GaSbTe (Pnma), temperature: 600, bands: hse06, carriers: electrons, doping: 19
functional: AMSET without the carriers' screening of phonons (r2SCAN's bands fitted to HSE06's, with spin-orbit coupling)
share of polar phonons in the pure crystal's scattering of electrons at 600 K: 89 %
rate at which polar phonons scatter electrons in the pure crystal at 600 K: 27.1 per ps
conductivity with 10¹⁹ electrons per cm³ at 600 K by AMSET: 261 S/cm
Seebeck coefficient with 10¹⁹ electrons per cm³ at 600 K by AMSET: -202 μV/K